Calculated properties

formula  symmetry  case  method  theoretical minimum direct energy gap [eV]
orthorhombic MgZn4S4Se(100) surface  Imm2, no. 44  thickness t = 7.7 Å  DFT-r2SCAN  2.852
Cs2RbAsF6  Fm-3m  (110) surface, 6.6 Å film  HISS+SOC  5.798